Calculated properties

clean Mo(110) vs. SiOCH modelled as methylated a-SiO2 with 2.8 Si-CH3/nm² and 1.4 OH/nm², initial uptake of bis(ethylcyclopentadienyl)ruthenium after the inhibitor butanal (100 Pa; a full layer wherever it stays), under 10 Pa of precursor / transition-state theory on r2SCAN+rVV10 (no better than guessing on published processes) (remark: this method missed its lab check on sticking probabilities; first steps on ideal surfaces, not a film's selectivity; one patch of a glass that a learned potential made; the limits are for a further step that takes 1 s or no time; the slab may have a lower form; this approach missed its lab check on selectivity; uptake on Mo(110) may be too high; uptake on SiOCH may be too high) / lower limit of log10 of the uptake rate on Mo(110) over that on SiOCH (150 °C) -11.1 / upper limit of log10 of the uptake rate on Mo(110) over that on SiOCH (150 °C) -7.2
gas-phase abstraction Ru(chd)(CO)3 + NH2 → Ru(cyclo[CH2CHCHCHCHCH])(CO)3 + NH3, chd: 1,3-cyclohexadiene / ωB97X-D3(BJ) / Hirshfeld charge on the Ru in the first product 0.27 e / N-H distance (new bond in the second product) 1.01 Å / N-H Mayer bond order (new bond in the second product) 1.00 / Hirshfeld charge on the N in the second product -0.33 e
hydrogenated amorphous silicon carbonitride (SiCN:H) with 21% H (modelled as Si46N32C26H28), reaction Si-C + NH3 → Si-NH2 + H-C of one molecule with one Si-C bond, at the bond with the lowest transition state found / r2SCAN on r2SCAN+rVV10 geometries (remark: barely checked against measurements; the glass is a bond-switching model; this glass's gap and easiest reactions may be those of defects; probably about 0.2 eV too low, to judge by coupled cluster on molecules) / activation barrier (from the molecule's lowest state beside the bond) 0.62 eV
the gas-phase reaction Al(CH3CH(CH2)CH3)2(acac) → AlH(CH3CH(CH2)CH3)(acac) + CH3C(CH2)CH3, acac: acetylacetonate / transition-state theory on CCSD(T)//PBE0-D3(BJ) with Lindemann falloff (remark: the same calculation in ωB97M-V missed its lab check on main-group rates) / log10 of the rate constant in s⁻¹ (300 °C, in 100 Pa of N2) -5.5
an isolated pair of neutral He and Ba atoms, lowest electronic state found, spin-unrestricted / scalar-relativistic LDA (remark: unlike r2SCAN's) / net number of unpaired spins (0.7 Å apart) 0.00 / net number of unpaired spins (0.8 Å apart) 0.00 / net number of unpaired spins (0.9 Å apart) 0.00 / net number of unpaired spins (1 Å apart) 0.00 / net number of unpaired spins (1.1 Å apart) 0.00
hexagonal boron nitride, point defect Ru(i) / DD-RSH-CAM (remark: a lower state may be missing; less sure for a partly filled d or f shell; a charge may not be stable; this method missed its lab check) / transition level above valence band (0/-1) 5.88 eV / transition level below conduction band (0/-1) 0.85 eV / transition level above valence band (-1/-2) 6.06 eV / transition level below conduction band (-1/-2) 0.67 eV
bare Cu(111) following iodine adsorption, 9.1 × 10¹⁴ cm⁻² I added, reaction I(g) → I(surface), surface unit cell of 0.66 nm² / RPBE//r2SCAN+rVV10 (remark: r2SCAN+rVV10 missed its lab check; a rebuilt layer, which a real surface needn't reach) / mean reaction energy (from zero up to this coverage) -1.67 eV
organosilicate glass (SiCOH) with CH3/Si = 2/3 (Si27C18O45H54 model), reaction Si-CH3 + HBr → Si-Br + CH4 of one molecule with one Si-CH3 bond, at one 1.85 Å bond picked for a low product, with the attacked Si bonded to 3 O and 1 C, and the leaving C to 3 H and 1 Si at angles of 111°, 111° and 111° to the bond, with the molecule beside it, before it reacts / r2SCAN+rVV10 (remark: the glass is a bond-switching model) / Bader charge of the attacked Si 3.15 e / Bader charge of the leaving C -0.75 e / Bader charge of the molecule's Br -0.21 e / Bader charge of the transferred H 0.21 e
gas-phase reaction AlFI2 → AlI2 + F / ωB97M-V//PBE0-D3(BJ) (remark: not checked against measurements) / reaction enthalpy at 298 K 625.8 kJ/mol
the gas-phase ion-pair formation e⁻ + Ru(EtCp)Et(CO) → Ru(EtCp)(CO)⁺ + C2H5⁻ + e⁻ / PBE0-D3(BJ)//ωB97X-D3(BJ) (remark: not checked against measurements) / thermochemical threshold energy at 0 K 9.58 eV
gaseous YI3⁺, doublet, cation of: yttrium triiodide / ωB97X-D3(BJ) / harmonic wavenumber (mode 1 of 6 in ascending order) 31 cm-1 / harmonic wavenumber (mode 2 of 6 in ascending order) 35 cm-1 / harmonic wavenumber (mode 3 of 6 in ascending order) 106 cm-1 / harmonic wavenumber (mode 4 of 6 in ascending order) 178 cm-1 / harmonic wavenumber (mode 5 of 6 in ascending order) 218 cm-1 / harmonic wavenumber (mode 6 of 6 in ascending order) 286 cm-1
gaseous Rh(NH2)3⁻, anion of: triamidorhodium / ωB97M-V//ωB97X-D3(BJ) / ground-state spin multiplicity 2
Li and Ti co-doped wurtzite GaN (12.5% and 25% of cation sites, respectively), σ = 0, single SQS configuration, Ga30Ti12Li6N48 / GGA-PBEsol (remark: not checked against measurements) / lattice constant a 3.233 Å / lattice constant c 5.094 Å
clean Si(100)-p(2×2) with buckled dimers, C atom (in C5MoO5; bonded to O and Mo; one of 5 alike) of reacted Mo(CO)6 (split into C5MoO5 (on Si) and CO (on Si)), surface coverage 0.85 nm⁻² / HSE06 ΔSCF on r2SCAN+rVV10 geometries (remark: not checked against measurements; other products may be lower; less sure, as electrons probably drifted into a level that the hole pulls down) / core-level C 1s binding-energy shift (relative to C bonded to O and Mo in gaseous hexacarbonylmolybdenum) -1.54 eV
Ru(0001) with 1 ML of H in fcc sites, Hf atom (bonded to 4 N, and to 2 Ru of the surface) of intact adsorbed Hf(NMe2)4, surface coverage 0.99 nm⁻² / RPBE ΔSCF on r2SCAN+rVV10 geometries (remark: not checked against measurements; partly dissociated, with a bond stretched by over 18%; a bond of the surface opens; less sure for a transition metal in a compound) / core-level Hf 4f7/2 binding-energy shift (relative to Hf bonded to 4 N in gaseous Hf(NMe2)4, after adding the adsorbate-free surface's work function) 0.18 eV
wurtzite GaN with Be on 12.5% of the cation sites and Si on 12.5% of the cation sites, stress-free, one quasi-random Ga36Be6Si6N48 cell / r2SCAN+rVV10 (remark: not checked against measurements) / longitudinal sound speed along c at open circuit 8.49 km/s
the gas-phase reaction BMe2(NEt2) → BMe2 + NEt2 / r2SCAN-D4//PBE0-D3(BJ) (remark: not checked against measurements) / bond dissociation enthalpy at 298 K 473.0 kJ/mol
gas-phase reaction PH2(NHtBu) → PH + tBuNH2 / PBE0-D3(BJ) (remark: not checked against measurements) / reaction enthalpy at 298 K 202.6 kJ/mol / reaction entropy at 298 K and 1 bar 150 J/(mol K)
substitutional S (Si site) at the (011) twin boundary of NiSi in the MnP structure, 3.01 at/nm² of solute / r2SCAN + Landauer transport (remark: this method missed its lab check on pure metals' clean boundaries; may not be converged) / specific resistance added to the clean boundary's 0.24 fΩ m² / specific resistance 2.07 fΩ m² / mean electron reflection probability 53.9 % / Landauer conductance per area 0.2597 ×10¹⁵ S/m²
3.0×10²¹ cm⁻³ As-doped SiC (polytype 4H, P63mc, C-site dopant fraction 6.25%), r2SCAN cell dimensions of the dopant-free crystal, periodic neutral dopants, h site 4-fold coordinated by Si, local point group 3m, spin-orbit effects excluded / TASK on r2SCAN geometries (remark: not checked against measurements; another form is close in energy, and other methods may prefer it; its carriers are neither clearly free nor bound; the valence band edge is ill-defined) / computed mean energy of the lowest impurity band in the gap (above the valence band edge) 0.09 eV / computed bottom of the lowest impurity band in the gap (above the valence band edge) -0.69 eV / computed top of the lowest impurity band in the gap (above the valence band edge) 0.76 eV / filling of the lowest impurity band in the gap 100 % / share on As of the lowest impurity band in the gap 29 % / share on As's neighbors of the lowest impurity band in the gap 19 %
the aqueous reaction HF + Ge(OH)3(OGeH3) → GeH3(OH) + GeF(OH)3, undissociated molecules at 1 mol/L in pure water, no explicit solvent / r2SCAN-D4/SMD//B3LYP-D4 (remark: checked against only a few measurements; the continuum hydrates HF too weakly) / Gibbs energy of reaction at 25 °C -26.0 kJ/mol
clean Co(0001) surface, bis(ethylcyclopentadienyl)ruthenium adsorbed on a full inhibitor layer of butanal (bound by butanal → C4H7O* + ½ H2; 6.1 per nm²), 1.47 nm² surface unit cell / r2SCAN+rVV10 / shortest distance from the molecule's H to an inhibitor's H 2.27 Å / height of the precursor's Ru above the undisturbed layer's top heavy atom 3.7 Å / net Bader charge of the adsorbed molecule 0.00 e
exit-channel complex of the gas-phase Al(CH3)2Cl + Al(C2H5)3 → Al(C2H5)(CH3)2 + Al(C2H5)2Cl ligand exchange, singlet state / ωB97X-D3(BJ) / entropy at 298 K and 1 bar relative to the separated reactants -203.9 J/(mol K) / Al-Al distance (additional bond between the two reactants) 2.78 Å / Al-Al Mayer bond order (additional bond between the two reactants) 0.12 / C-Al distance (additional bond between the two reactants) 2.12 Å / C-Al Mayer bond order (additional bond between the two reactants) 0.62 / total Hirshfeld charge on the first reactant's atoms 0.12 e
bare Mo(110) surface, ordered monolayer of the thiol C4H10S (R-SH → RS* + ½ H2, R = butyl), 4.09 molecules/nm², 2 per cell / optB88-vdW on rev-vdW-DF2 geometries (remark: this kind of calculation missed its lab check; such changes were mostly too negative; noisy by about 0.05 eV) / change in work function on coating -1.90 eV